When Si-site B in sinoite (Si2N2O) (charge +1, spin 1, about C1 symmetry, nucleus: B with 1 O at 1.42 Å and 3 N at 1.53 to 1.65 Å, part of the defect, 1.63 Å from the atom with the most spin) is calculated with HSE06 (remark: in a test radical the isotropic part was over 25% off the all-electron value), the principal ¹¹B hyperfine value (smallest in size) is -14.0 MHz, the principal ¹¹B hyperfine value (middle in size) is -16.1 MHz, the principal ¹¹B hyperfine value (largest in size) is -17.1 MHz and the core-polarization part of the isotropic ¹¹B hyperfine coupling is 1.80 MHz.
We ran transition-state theory on r²SCAN+rVV10 on pyrrole adsorbed on amorphous Si3N4, surface groups: 4.3 NH2/nm² + 4.3 NH/nm² (slab cell with a surface area of 1.16 nm²) (remark: not checked against measurements; one patch of a glass that a learned potential made; the slab has a lower form) and found that its Arrhenius activation energy of molecular desorption (250 °C) is 0.69 eV, its log10 of the prefactor of molecular desorption in s⁻¹ (250 °C) is 16.2, its log10 of the rate constant of molecular desorption in s⁻¹ (150 °C) is 8.0, its log10 of the rate constant of molecular desorption in s⁻¹ (250 °C) is 9.6, its log10 of the rate constant of molecular desorption in s⁻¹ (350 °C) is 10.6 and its log10 of the rate constant of molecular desorption in s⁻¹ (450 °C) is 11.3.
We ran r²SCAN+rVV10 on SiH3(NEt2) adsorbed on amorphous HfO2 with 6.7 OH per nm² (molecular adsorbate, areal density 0.84 nm⁻²) (remark: one small patch, and a learned potential made the glass) and found that its deformation energy of the surface is 0.28 eV, its deformation energy of the adsorbate is 0.23 eV, its interaction energy of the deformed adsorbate and surface is -1.64 eV and its nonlocal dispersion term of the adsorption energy is -0.67 eV.
We ran PBEsol on rescaled r²SCAN geometries on a free-standing 0.7 nm thick (10-10) film of Ru in P63/mmc (6 atomic layers, both faces Ru-terminated and cut 0.78 Å above the next layer, with 8.7 O atoms/nm² adsorbed in an ordered layer on the top face, 300 K, current along [1-210]) (remark: not checked against measurements; functionals differ widely on its moments) and found that its ballistic conductance per width is 13.1 G₀/nm, its ballistic conductance per cross-sectional area is 1.45 ×10¹⁵ S/m², its ratio to the bulk's ballistic conductance per area is 0.984, its ratio to the bulk's conductivity (at the same constant relaxation time) is 0.603, its share of the ballistic conductance in the majority spin channel is 49 % and its ratio to the clean film's ballistic conductance (along the same crystal direction) is 0.769.
We ran ωB97M-V/SMD//B3LYP-D4 on the second intermediate in the aqueous cleavage of the Ge-H bond of Ge(OH)3-H by F⁻ (3 further explicit waters, etchant at 1 mol/L, associative path; at this point: with the bond broken and a new group on the center) and found that its intrinsic atomic orbital charge on the central Ge is 1.81 e, its intrinsic atomic orbital charge on the leaving H is -0.51 e and its Ge-F Wiberg bond order (new bond) is 0.60.
When an O atom (bonded to 3 In and 1 Ga; 2.80 Å from the defect) at an O vacancy holding one H (charge +1; as H on metal; the missing O was bonded to 2 In, 1 Ga and 1 Zn; nearest metals In at 2.0 Å, In at 2.2 Å, Ga at 2.3 Å, Zn at 2.9 Å and Ga at 3.3 Å) in amorphous phase of In-Ga-Zn-O with 3:1:2 cation stoichiometry is calculated with r2SCAN (remark: such values missed their lab check; a learned potential made the glass), the quadrupole coupling C_Q of ¹⁷O is -2.69 MHz and the field-gradient asymmetry η is 0.19.
When an O atom (in CH3O; bonded to C, and to 3 Mo of the surface) of reacted MeOH (split into CH3O (on Mo) and H (on Mo)) on bare Mo(110) surface (adsorbate coverage of 0.89 per nm²) is calculated with RPBE ΔSCF on r²SCAN+rVV10 geometries (remark: not checked against measurements; other products may be lower), the core-level O 1s binding-energy shift (relative to O bonded to H and C in gaseous MeOH, after adding the adsorbate-free surface's work function) is -2.41 eV.
When the transition state of the gas-phase reaction HfCl4 + cyclo[OSiH2OSiH2] → Hf(OSiH2OSiH2Cl)Cl3 (singlet path; second reactant: a molecular model of a siloxane ring of two Si; surface modeled: silica) is calculated with ωB97X-D3(BJ), the Hf-Cl distance (breaking bond) is 2.60 Å, the Hf-Cl Mayer bond order (breaking bond) is 0.48, the Si-O distance (breaking bond) is 1.99 Å, the Si-O Mayer bond order (breaking bond) is 0.49, the Hf-O distance (forming bond) is 2.04 Å and the Hf-O Mayer bond order (forming bond) is 0.67.
We ran HSE06 ΔSCF on r²SCAN geometries on a Ga atom (neighbours O at 1.81, 1.82, 1.84 and 1.93 Å; nearest metal Ga at 2.90 Å; 2.45 Å from the defect) at interstitial H (charge +1; as a hydroxyl; nearest metals Ga at 2.5 Å, Zn at 2.5 Å, Ga at 2.7 Å, Ga at 3.4 Å and In at 3.4 Å) in amorphous InGaZnO4 (cooled at 270 K/ps) (remark: not checked against measurements; a learned potential made the glass; without the cell's charged background, about 0.2 eV higher per unit of positive charge) and found that its core-level Ga 2p binding-energy shift (relative to its element's mean in the defect-free film) is 0.56 eV.
When Se-site N adjacent to Se-site P in 2H-WSe2 (2H polytype, at the measured lattice, charge 0, atom: P with 3 W at 2.40 to 2.43 Å, part of the defect) is calculated with PBEsol ΔSCF on r²SCAN geometries (remark: such values missed their lab check, which had only other elements), the core-level P 2p binding-energy shift (relative to P on Se's site at charge -1) is 0.38 eV.
When phenol adsorbed on bare Rh(111) (molecular adsorbate, areal density 1.01 nm⁻²) is calculated with r²SCAN+rVV10 (remark: this method missed its lab check), the adsorption energy (negative if bound) is -2.88 eV.
When the gas-phase reaction TaI5 + H2 → TaHI4 + HI is calculated with CCSD(T)//PBE0-D3(BJ) (remark: not checked against measurements; the saddle lies below the separated products), the activation enthalpy at 298 K (one step, from separated reactants) is 92.5 kJ/mol.
When Si–H bond cleavage in Si(OH)2F-H by HF in aqueous solution (explicit solvation by 3 further H2O, 1 mol dm⁻³ etchant, by an associative mechanism) is calculated with ωB97M-V/SMD//B3LYP-D4 (remark: this method missed its lab check), the electronic energy of the reactant complex relative to the separated reactants is -35.3 kJ/mol, the electronic energy of the first transition state relative to the separated reactants (Si-F forms and 2 H transfers) is -17.5 kJ/mol, the electronic energy of the intermediate relative to the separated reactants (adduct) is -50.1 kJ/mol, the electronic energy of the second transition state relative to the separated reactants (Si-H breaks and H transfer) is 14.6 kJ/mol and the electronic energy of the product complex relative to the separated reactants is -117.1 kJ/mol.
We ran r²SCAN with HSE06 band edges on P in an interstitial position in ferroelectric LiTaO3 in R3c (chemical potentials referenced to the elemental phases) (remark: a lower state may be missing; an unsure finite-size correction; not checked against measurements) and found that its formation energy with Fermi level in mid gap is -1.00 eV and its most stable charge with Fermi level in mid gap is 5 e.
When the reaction Ti(CH3CH(CH3)OH)(CH3CH(CH3)O)(NH2)* → Ti(CH3CH(CH3)O)(NH2)* + CH3CH(CH3)OH* on N/Ti-terminated TiN(100) is calculated with rev-vdW-DF2 (remark: this method puts whole depositions too far uphill), the reaction energy (each species adsorbed separately) is 0.06 eV.
When Si-site Ta in zinc-blende GeSi is calculated with r2SCAN, the distance from the Ta atom to its nearest neighbour, Si (charge 0) is 2.52 Å, the displacement of the Ta atom from the lattice site (charge 0) is 2.23 Å, the distance from the Ta atom to its nearest neighbour, Si (charge -1) is 2.45 Å and the displacement of the Ta atom from the lattice site (charge -1) is 2.26 Å.